When the In₀.₄₃₇₅Ga₀.₅₆₂₅As₀.₅₆₂₅P₀.₄₃₇₅/In₀.₅Al₀.₃₇₅Ga₀.₁₂₅P heterojunction grown on GaAs(001) is calculated with HSE06+SOC, the conduction band offset of the second layer with respect to the first layer is 0.348 eV, the valence band offset of the first layer with respect to the second layer is 0.570 eV, the computed energy gap of the first layer is 1.28 eV and the computed energy gap of the second layer is 2.20 eV. We ran HSE06+SOC on the In₀.₃₇₅Ga₀.₆₂₅As₀.₈₇₅Sb₀.₁₂₅/Al₀.₆₂₅Ga₀.₃₇₅As₀.₅Sb₀.₅ heterojunction grown on InP(001) and found that its conduction band offset of the second layer with respect to the first layer is 0.979 eV, its valence band offset of the first layer with respect to the second layer is 0.0767 eV, its computed energy gap of the first layer is 0.502 eV and its computed energy gap of the second layer is 1.56 eV. We ran r2SCAN+rVV10 on Fm-3m SrS(100) on I-42d ZnSnAs2(100) and found that its work of separation W_sep is 0.618 J m-2, its shortest nearest-neighbor distance across the interface is 2.50 Å and its interface dipole Δ is -1.21 eV. When the orthorhombic GeF₂ (100)/rhombohedral KBrO₃ (11-20) interface is calculated with r2SCAN+rVV10 with HSE06 band edges, the valence band offset of the film with respect to the substrate is 0.610 eV and the conduction band offset of the film with respect to the substrate is 0.968 eV. We ran r2SCAN+rVV10 on the tetragonal ZrSiS (001)/cubic CaS (100) interface and found that its shortest nearest-neighbor distance across the interface is 3.08 Å and its interface dipole Δ is 0.181 eV. When the cubic Ge (111)/cubic HfO₂ (111) interface is calculated with r2SCAN+rVV10 with HSE06 band edges, the valence band offset of the film with respect to the substrate is 3.19 eV and the conduction band offset of the film with respect to the substrate is -1.57 eV. Experimentally, the interface of Ge with HfO2 has a valence band offset of 3 eV (Ge's edge is the higher, MOCVD film, internal photoemission) and a conduction band offset of 2.2 eV (HfO2's edge is the higher, film, MBE oxide on nitridated Ge, internal photoemission). We ran r2SCAN+rVV10 on Fm-3m BaO(100) on Fm-3m CaF2(111) and found that its work of separation W_sep is 0.334 J m-2, its shortest nearest-neighbor distance across the interface is 2.31 Å and its interface dipole Δ is -0.856 eV. We ran r2SCAN+rVV10 on a Rh (111) coating on LiTaO₃ (10−10) (lithium niobate type) (remark: this method failed a lab check: a work of adhesion's change between two substrates) and found that its work of separation W_sep is 1.46 J m-2, its metal–substrate work of adhesion W_a (not exceeding 2σ_metal) is 1.46 J m-2 and its θ_c is 117 degrees. When the GaN–Si₀.₇Al₀.₃O₁.₈₅ interface is calculated with r2SCAN meta-GGA (remark: a learned potential made the glass), the density ρ of the insulating film is 2.29 g/cm^3 and the ion-clamped dielectric constant of the insulator is 2.20. We ran r2SCAN+rVV10 with HSE06 band edges on Fm-3m KI(100) on Pnma SrCaSn(100) and found that its valence band offset of the film with respect to the substrate is -3.28 eV and its conduction band offset of the film with respect to the substrate is 0.807 eV. We ran r2SCAN+rVV10 with HSE06 band edges on the cubic NaBr (100)/rhombohedral NaInSe₂ (10-14) interface and found that its valence band offset of the film with respect to the substrate is -1.49 eV and its conduction band offset of the film with respect to the substrate is 2.07 eV. When Pm-3m KMgF3(110) on Fm-3m CaF2(110), fit 2 is calculated with r2SCAN+rVV10 with HSE06 band edges, the valence band offset of the film with respect to the substrate is -0.103 eV and the conduction band offset of the film with respect to the substrate is 0.202 eV. We ran r2SCAN+rVV10 on the face-centered cubic Pt (111)/orthorhombic BaPd (010) interface and found that its work of separation W_sep is 2.26 J m-2, its shortest nearest-neighbor distance across the interface is 2.78 Å and its contact potential difference Φ(film) − Φ(substrate) is 3.67 eV. When orthorhombic CaCd₁₂F₁₇Te₈Tl₇ (Imm2, #44) is calculated with HSE06 hybrid DFT, the computed band gap is 1.39 eV. When cubic Re₂TaTi (Fm-3m, #225) is calculated with r2SCAN meta-GGA, the atomic volume is 15.6 Å^3/atom. We ran r2SCAN+rVV10 with HSE06 band edges on cubic NaCl (100) covered by orthorhombic ZrPtGe (100) (remark: this method failed a lab check: a barrier's change between two metals on one substrate) and found that its barrier height Φ_Bn is 0.768 eV and its barrier height Φ_Bp is 5.92 eV. We ran HSE06 hybrid DFT on tetragonal Be₂F₈Hf (P-4n2, #118) and found that its computed band gap is 9.27 eV. When the cubic KCl (100)/cubic SrTiO₃ (100) interface is calculated with r2SCAN+rVV10, the work of separation W_sep is 0.380 J m-2, the shortest nearest-neighbor distance across the interface is 2.67 Å and the interface dipole Δ is -0.441 eV. We ran r2SCAN meta-GGA on Ga dissolved in Cu at 550 K and found that its GB segregation free energy is -0.226 eV, its segregation energy at the most favourable site is -0.296 eV and its solute misfit volume is 2.93 Å3. We ran r2SCAN+rVV10 on Fm-3m NaF(100) on F-43m SiC(110) and found that its work of separation W_sep is 0.730 J m-2, its shortest nearest-neighbor distance across the interface is 1.70 Å and its interface dipole Δ is -2.29 eV. We ran r2SCAN+rVV10 on the tetragonal Ti₅Se₄ (100)/orthorhombic PtGe₂ (110) interface and found that its work of separation W_sep is 1.00 J m-2, its shortest nearest-neighbor distance across the interface is 2.54 Å and its contact potential difference Φ(film) − Φ(substrate) is -1.05 eV. When P42/nmc HfO2(101) on P63mc GaN(10-10), fit 2 is calculated with r2SCAN+rVV10, the work of separation W_sep is 1.51 J m-2, the shortest nearest-neighbor distance across the interface is 1.83 Å and the interface dipole Δ is -0.304 eV. When the cubic TiN (100)/B1 MgO (100) interface, fit 2 is calculated with r2SCAN+rVV10, the shortest nearest-neighbor distance across the interface is 2.70 Å and the interface dipole Δ is 0.392 eV. We ran r2SCAN+rVV10 with HSE06 band edges on rhombohedral InF₃ (10-14) covered by C49 HfGe₂ (010), fit 2 (remark: this method failed a lab check: a barrier's change between two metals on one substrate) and found that its barrier height Φ_Bn is 0.572 eV and its barrier height Φ_Bp is 5.87 eV.